Calculated properties

compound; space group; system; method; remark; result
interstitial Sr atom in amorphous hydrogenated silicon carbonitride, a-SiCN:H, containing 39 at.% H; -; total cell charge +2, mean over cells of the lowest-energy site; r2SCAN; the glass is a bond-switching model; "net atomic charge of Sr from Bader analysis 1.65 e; total magnetic moment 0 Bohr magnetons"
SiGe (F-43m) with B replacing 0.926% of the Ge atoms (2.2×10²⁰ cm⁻³); -; long-range-ordered alloy, regularly spaced neutral dopants, constrained to the pristine r2SCAN cell, no SO coupling; TASK on r²SCAN geometries; the same calculation in HSE06 missed its lab check; calculated energy gap change due to doping, between the band edges of host character -0.010 eV
the reaction Co(CO)(NO)* → Co(CO)* + NO* on Co/Si-terminated CoSi2(110); -; -; rev-vdW-DF2; this method missed its lab check; energy barrier for the surface reaction from the adsorbed initial state 0.11 eV
alpha-quartz SiO2; No. 154; copper interstitial defect (Cu(i)), total magnetic moment 1 μB for q = 0 and 0 μB for q = -1, metastable configuration at q = -1; r2SCAN; "one charge is never the lowest (negative U); such barriers missed their lab check, and real ones can be far lower"; "classical electron trapping barrier from configuration-coordinate potential energy curves, defect charge 0 before capture 0.02 eV; electron capture barrier from Marcus theory (initial charge state 0) 0.02 eV; Eb (Marcus), hole capture, q = -1 2.11 eV"
AlMe2Cl adsorbed on hydroxylated monoclinic ZrO2(-111), with 2.3 terminal OH, 2.3 bridging OH and 2.3 H2O per nm²; -; coverage 0.75 per nm², intact; rev-vdW-DF2//r²SCAN+rVV10; "not checked against measurements; a bond of the surface opens"; Ead with ½ E([AlMe2Cl]2) as the gas-phase reference -1.30 eV
Ir; Fm-3m; step along [010] on the (100) surface, unreconstructed, one layer high, from the vicinal (401) surface with terraces 7.7 Å wide, mean over the Ir atoms with 8 neighbours within 3.25 Å; PBEsol; -; "atomic shift from the bulk-truncated position perpendicular to the vicinal plane (positive toward the vacuum) -0.10 Å; average bond length change relative to bulk -1.6 %; mean energy of the filled d states (EF set to zero) -3.02 eV"
α-Al2O3(0001)-supported Ti_2 cluster (bare support); -; most stable structure located, not reacted with the substrate; PBEsol; the same calculation in r2SCAN+rVV10 missed its lab check; "energy released per atom when isolated adatoms aggregate into the cluster (positive if exothermic) 0.65 eV; dissociation energy for loss of one atom as an isolated adatom 1.31 eV; E_form per atom (vs. bulk metal) 1.55 eV; energy released per atom on forming the adsorbed cluster from free gas-phase atoms (positive if exothermic) 4.27 eV"
the gas-phase ligand exchange Ni(CH2CHCH2)Cp + AlCl3 → NiCpCl + Al(CH2CHCH2)Cl2; -; -; CCSD(T)//ωB97X-D3(BJ); "not checked against measurements; a large T1 diagnostic"; H(products) − H(reactants) at 298 K 123.6 kJ mol⁻¹